Calculated properties

[LDA] orthorhombic AlGaInAs3 (Imm2), (100)-oriented surface, 8.2 Å thick film: E_vac − E_VBM = 5.10 eV
[r2SCAN] trigonal Al3PAs2 (P3m1), (11-20)-oriented surface, 10.0 Å thick film: E_vac − E_VBM = 5.71 eV
[LDA] orthorhombic Sc2YN3 (Immm), (010)-oriented surface, 4.6 Å thick film: E_vac − E_VBM = 3.13 eV
[LDA] ordered GeS0.5Se0.5, nanosheet: E_vac − E_VBM = 4.48 eV
[PBE+D3(BJ)] monoclinic MnC2O6 (P21/c), nanosheet, number of layers: 1: E_vac − E_VBM = 8.44 eV
[r2SCAN] Bi4Sb2Te9, sheet: E_vac − E_VBM = 5.34 eV
[HSE06@PBE] orthorhombic Al2GaSb3 (Imm2), (010)-oriented surface, 6.6 Å thick film: E_vac − E_VBM = 5.03 eV
[MS2] rhombohedral ordered AlP0.5As0.5 (R3m), (11-20)-oriented surface, 17.9 Å thick film: E_vac − E_VBM = 5.74 eV
[HSE06@PBE] gallium phosphide (GaP), (11-20) slab, ≈8 Å thick, P → N substitution at the outermost P sites: E_vac − E_VBM = 5.77 eV
[WC] trigonal potassium aluminum molybdate (KAlMo2O8) (P-3m1), (10-10)-oriented surface, 9.7 Å thick film: E_vac − E_VBM = 6.42 eV
[LDA] monoclinic ZnBeSTe (Cm), (010)-oriented surface, 7.7 Å thick film: E_vac − E_VBM = 5.92 eV
[r2SCAN] ferruccite (sodium tetrafluoroborate), (001)-oriented surface, 13.8 Å thick film: E_vac − E_VBM = 9.77 eV
[PBE+D3(BJ)] monoclinic ordered MoSe1.4Te0.6 (Cm), nanosheet, 2L (remark: doubtful): E_vac − E_VBM = 5.37 eV
[PBEsol] orthorhombic Bi2Ca2Sr2O (Imm2), (100)-oriented surface, 4.8 Å thick film: E_vac − E_VBM = 2.64 eV
[r2SCAN] alpha-cristobalite silica, (100)-oriented surface, 10.1 Å thick film: E_vac − E_VBM = 8.08 eV; vs measured: SiO2 (amorphous): ionisation energy 9.4 eV
[r2SCAN] orthorhombic BaCsI3 (Pnma), (001)-oriented surface, 10.1 Å thick film: E_vac − E_VBM = 5.78 eV
[PBE] SrCaTi2O6 (I-42m), (100) surface, 5.4 Å film: E_vac − E_VBM = 5.68 eV
[HSE06@PBE] Zn3SSe2 (Cmc21), (100) surface, 5.9 Å film: E_vac − E_VBM = 6.81 eV
[PBEsol] indium arsenide (InAs), (110) slab, ~9 Å thick: E_vac − E_VBM = 4.92 eV
[PBE] hexagonal gadolinium oxide, (0001)-oriented surface, 11.9 Å thick film: E_vac − E_VBM = 5.86 eV
[PBE] Ca2SbCl (P3m1), (11-20) surface, 6.9 Å film: E_vac − E_VBM = 3.81 eV
[HSE06] tetragonal ordered In0.2Ga0.8As (I-4), (100)-oriented surface, 18.2 Å thick film: E_vac − E_VBM = 5.31 eV
[PW91] In3ScTe4, (100) slab, ≈8 Å thick, Te → S substitution at the outermost Te sites: E_vac − E_VBM = 5.67 eV
[rev-vdW-DF2] orthorhombic chromium sulfide bromide (CrSBr) (Pmmn), nanosheet, number of layers: 1: E_vac − E_VBM = 5.97 eV
[PBEsol] monoclinic Sb4AsPS4 (Cm), (010)-oriented surface, 3.9 Å thick film: E_vac − E_VBM = 5.34 eV
[LDA] 3R-molybdenum diselenide, nanosheet, 5L (remark: doubtful): E_vac − E_VBM = 5.24 eV
[HSE06] rhombohedral GeBiSbTe4 (R3m), nanosheet, 2L (remark: doubtful): E_vac − E_VBM = 4.95 eV
[PBE+D3(BJ)] BiSbTe3, neutral Bi-on-Sb antisite in a sheet, 20-atom cell: E_vac − E_VBM = 5.15 eV
[PBE] rhombohedral GeSb2Se4 (R3m), nanosheet, number of layers: 1 (remark: doubtful): E_vac − E_VBM = 5.78 eV
[PBE] tetragonal ordered Sc0.6Ga0.4N (I4/mmm), (110)-oriented surface, 8.8 Å thick film: E_vac − E_VBM = 3.68 eV
[rev-vdW-DF2] monoclinic ordered W0.5Mo0.5Te2 (C2/m), nanosheet, number of layers: 1: E_vac − E_VBM = 5.00 eV
[HSE06@PBE] GeS, sheet: E_vac − E_VBM = 5.53 eV